Simulation summary

amorphous In-Ga-O with In:Ga = 1:5, In atom (neighbours O at 2.15, 2.16, 2.16 and 2.23 Å; H at 1.68 Å; nearest metal Ga at 2.87 Å; 1.68 Å from the defect) at an O vacancy holding one H (charge -1; as H on metal; the missing O was bonded to 1 In and 2 Ga; nearest metals Ga at 1.4 Å, Ga at 1.6 Å, In at 2.4 Å, Ga at 2.9 Å and Ga at 3.4 Å) / r2SCAN ΔSCF (remark: not checked against measurements; a learned potential made the glass; metals trap two of the electrons, and in HSE06 such forms are almost never as stable as charge +1; without the cell's charged background, about 0.2 eV higher per unit of positive charge) / In 3d XPS binding energy shift vs. the mean over In atoms in the defect-free film: -0.38 eV
surface reaction RuH2(PF3)4* + H* ⟶ RuH(PF3)4* + H2* over Al-terminated RuAl(100) with 13.6 nm⁻² of preadsorbed H, cell cross-section 1.61 nm^2 / rev-vdW-DF2 (remark: this method missed its lab check on clean surfaces' barriers; an adsorbed state may be short-lived; it may split as it lands) / barrier height from the separately adsorbed reactants: 0.29 eV
breaking of the Si–O linkage by the H2F3⁻ ion in water for phosphosilicate glass modeled as the Si(OH)3-OPO(OH)2 cluster, plus 3 explicit H2O, etchant conc. 1 M, proceeding associatively / PBE0-D3(BJ)/SMD//B3LYP-D4 (remark: this method missed its lab check) / relative free energy of the product complex (PC) at 25 °C, with the sum of the isolated reactants set to zero: -45.9 kJ/mol
gaseous Mo(C4H7)(C5H5)(CO)2 (C4H7 has SMILES C=C([CH2-])C), from a hypothetical P21/c polymorph, 4 formula units per primitive cell, isotypic with the Cr analogue / rev-vdW-DF2 / harmonic frequency of the softest vibrational mode: 33 cm^-1
SiO2(101) (α-cristobalite, 4.9 single silanols/nm²), band of the O-C stretch of CH3 bonded to O (mixed with the Hf-O stretch of O bonded to C and Hf; the higher in wavenumber of 2 such; one mode per cell) at the reacting site after the step O-Hf(OMe)3* + H2O → O-Hf(OH)(OMe)2* + MeOH (earlier: Hf(OMe)4 monomer binds at O-H and loses OMe as MeOH), supercell cross-section 1.6 nm² / rev-vdW-DF2 (remark: not checked against measurements; the product may have lower forms) / IR band intensity per simulation cell (electric field along the surface normal): 160 km/mol
inward diffusion of B at the TiN(100) surface, 1.4 B atoms per nm², from the lowest-energy adsorption site to the lowest-energy subsurface site at depth ≤ 2.15 Å / RPBE on rescaled rev-vdW-DF2 geometries (remark: not checked against measurements; magnetic, but relaxed without spin; the highest saddle may be that of a move along the surface; the saddle leads to a state with a displaced host atom) / overall activation barrier E_a (not ZPE-corrected): 2.38 eV
amorphous indium gallium zinc oxide with an atomic ratio of In:Ga:Zn = 1:1:2, Zn atom (bonded to 4 O; 2.86 Å from the defect) at an O vacancy holding two H (charge +2; as one H on metal and a hydroxyl; the missing O was bonded to 1 Ga and 2 Zn; nearest metals Ga at 1.9 Å, Zn at 2.0 Å, Zn at 2.5 Å, Ga at 3.3 Å and Zn at 3.4 Å) / r2SCAN (remark: not checked against measurements; a learned potential made the glass; without the cell's charged background, about 0.2 eV higher per unit of positive charge; with the core hole its sign may differ) / initial-state Zn 1s binding energy relative to the average for zinc in the defect-free film: 0.12 eV / change in the atom's initial-state Zn 1s binding energy on introducing the defect: 0.19 eV
Ti on the Ni site at the coincidence interface between NiAl(110) and Ta-terminated TaN(0001) in the WC structure, optimal segregation site, A = 1.51 nm² per solute, coincidence lattice of 13:20 surface meshes, azimuthal rotation 16.1°, TaN strained by 1.5% and -0.6% / r2SCAN (remark: an idealized interface, with no sites tried inside the TaN) / closest Ti-Ni separation at the solute atom: 2.55 Å / closest Ti-Al separation at the solute atom: 2.63 Å / closest Ti-Ta separation at the solute atom: 2.74 Å / local magnetic moment of the Ti solute from Hirshfeld analysis: 0.00 μ_B / Voronoi volume of the Ti solute: 14.3 Å^3
monoclinic (P21/c) Hf0.25Zr0.75O2 with La on 6.25% of the cation sites and compensating vacancies on 1.56% of the O sites, stress-free, one quasi-random Zr23Hf7La2O63 cell / HSE06 on r2SCAN+rVV10 geometries (remark: not checked against measurements) / calculated E_gap (counting any defect levels): 5.00 eV
the reaction Hf(CH3)* → Hf(CH2)* + H* on Hf/N-terminated HfN(100) / rev-vdW-DF2 (remark: the barrier may be too low, as DFT didn't follow the whole path) / r(C···H) of the scissile bond in the transition structure: 1.46 Å / magnitude of the TS imaginary frequency with the slab atoms held fixed: 1130 cm^-1 / net atomic Bader charges summed over the adsorbate in the transition state: -0.18 e / zero-point energy correction to the forward activation energy: -0.13 eV
As dangling bond (back-bonded to two Ga and one In) near the Al2O3/In0.5Ga0.5As(110) interface, 1.1 Å into the In0.5Ga0.5As from interface 2, the lower (110) face of In0.5Ga0.5As against Al2O3, total charge 0, reaction: As-H → bare As + H in a nearby bond / HISS + transition-state theory with a kT/h prefactor (remark: one path at one site in one model; the bonds that change differ from those named; not checked against measurements) / log₁₀ of the forward reaction rate (s⁻¹) including zero-point energy at 125 °C: 1.1 / log₁₀ of the forward reaction rate (s⁻¹) including zero-point energy at 400 °C: 6.2
reduction [As(C6H4O2)(OH)4]⁻ + 2 H⁺ + 2 e⁻ → [AsO(C6H4O2)]⁻ + 3 H2O in aqueous solution, ligand, in any protonation state: catecholate / ωB97M-V/C-PCM//B3LYP-D4 with no outer waters (remark: the same calculation in ωB97M-V/SMD missed its lab check) / standard reduction potential vs. SHE: 0.40 V
the reaction SiH2Cl2* → SiH2Cl* + Cl* on Si-terminated NiSi2(111) precovered with 8.7 Cl per nm², 1.15 nm² cell / harmonic transition-state theory on RPBE//rev-vdW-DF2 (remark: the barrier may be too high, as the path starts above the reactants' lowest state; the surface itself rearranges; the layer rearranges into a higher form than its reference, and a lower one may exist) / log10 of the reactive sticking probability at 300 °C, assuming no blocking by the layer: -45.7
gas-phase ligand-exchange reaction V(N(CH3)2)4 + SiH2Cl2 → V(N(CH3)2)3Cl + SiH2ClN(CH3)2 / transition-state theory with Eckart tunneling on r2SCAN-D4//ωB97X-D3(BJ) (remark: not checked against measurements; part of the path wasn't followed, so the barrier may be higher) / log10 rate constant (cm3 molecule-1 s-1, 100 °C, high-P limit): -20.7 / log10 rate constant (cm3 molecule-1 s-1, 200 °C, high-P limit): -19.7 / log10 rate constant (cm3 molecule-1 s-1, 300 °C, high-P limit): -19.0 / log10 rate constant (cm3 molecule-1 s-1, 400 °C, high-P limit): -18.5
wurtzite gallium(III) nitride, Ge_{Ga}–F_{N} pair, spin state with total moment 1 μB for defect charge +2 and 0 μB for defect charge +1 / HISS (remark: one charge is never the lowest (negative U); the pair isn't bound at some charges; from an extrapolated curve; such barriers missed their lab check, and real ones can be far lower) / classical electron capture barrier at charge +2 from the configuration coordinate diagram: 0.31 eV
the reaction HI* → H* + I* on Ru(0001) precovered with 11.8 O per nm², 1.02 nm² cell / RPBE//rev-vdW-DF2 (remark: the clean surface's value is doubtful; the saddle is mainly another motion than the bond's breaking) / TS energy shift, covered minus clean surface, gas-referenced: 0.60 eV
a-Al2O3 surface at a coverage of 7.2 OH/nm², band of the bend of OH bonded to three Al (the higher in wavenumber of 2 such; one mode per cell) at the reacting site before the step O-H* + HfCl4 → O-HfCl3* + HCl, supercell cross-section 1.1 nm² / rev-vdW-DF2 (remark: such values missed their lab check in r2SCAN+rVV10; one small patch, and a learned potential made the glass; other bonds also changed, which the equation doesn't show) / harmonic wavenumber: 1375 cm^-1
interstitial H in amorphous In-Sn-Zn oxide (In:Sn:Zn = 3:1:2), 145-atom sample no. 6, Fermi level at the conduction band minimum, against ½H2 / HSE06 (relaxed in HSE06) (remark: a learned potential made the glass; not checked against measurements) / formation energy at the most stable site in charge state +1: -1.21 eV / formation energy at the most stable site in charge state -1 (hydride only at charge -1): 0.96 eV
reaction Ni(CH2CHCH2)2* → Ni(CH2CHCH2)* + CH2CHCH2* on Ni-terminated δ-Ni2Si(100) (axes b < a < c) precovered with 22.9 Ni per nm², cell cross-section 1.05 nm^2 / RPBE//rev-vdW-DF2 (remark: no saddle, as the path falls straight to the products) / apparent activation energy along the proposed path, relative to the reactant in the gas phase: -1.65 eV
zinc-blende GaAs [F-43m], W on Ga's site, charge +1, spin 1, about Td symmetry, nucleus: W with 4 As at 2.46 Å, part of the defect and with the most spin / HSE06 (remark: transition-metal guests' couplings missed their lab check; much of the isotropic part may be the PAW potential's error; the PAW potential made test molecules' isotropic parts too large; the orbital term is left out, and may be large; the isotropic part lacks core polarization; in a test radical the isotropic part was over 25% off the all-electron value) / ¹⁸³W hyperfine tensor principal value of smallest magnitude: -50.2 MHz / ¹⁸³W hyperfine tensor principal value of intermediate magnitude: -50.2 MHz / ¹⁸³W hyperfine coupling A_zz (principal component with the largest absolute value): -50.2 MHz
dissociative electron attachment to gas-phase WF5(NiPr2) producing WF5⁻ and NiPr2 / r2SCAN-D4//ωB97X-D3(BJ) (remark: not checked against measurements) / minimum energy thermochemically required for the reaction at 0 K: 1.04 eV
the gas-phase ligand exchange NbH2Cl3 + AlH3 → NbH3Cl2 + AlH2Cl / r2SCAN-D4//ωB97X-D3(BJ) (remark: not checked against measurements) / reaction enthalpy ΔH_r (298 K): -27.7 kJ/mol
ordered In0.25Al0.75P [P-43m], Cr_{In}, ordered phase of the alloy / r2SCAN with HSE06 band edges (remark: less sure for a partly filled d or f shell; the host's gap may be too narrow; this method missed its lab check) / donor level (+/0) above E_v: 0.77 eV / donor level (+/0) below E_c: 1.63 eV / acceptor level (0/−) above E_v: 1.52 eV / acceptor level (0/−) below E_c: 0.88 eV
amorphous Ga2O3, Ga atom (neighbours O at 1.81, 1.85 and 1.88 Å; H at 1.56 Å; nearest metal Ga at 3.08 Å; 1.56 Å from the defect) at an O vacancy holding one H (charge 0; as H on metal; the missing O was bonded to 3 Ga; nearest metals Ga at 1.9 Å, Ga at 2.1 Å, Ga at 2.3 Å, Ga at 3.1 Å and Ga at 3.1 Å) / LAK on r2SCAN geometries (remark: a learned potential made the glass; this form is never the stable one in HSE06) / integrated s spin density within the atom's PAW sphere: 0.021 electrons / on-site p spin magnetisation within the PAW radius: 0.019 electrons / spin-up minus spin-down d occupation in the atom's PAW sphere: 0.000 electrons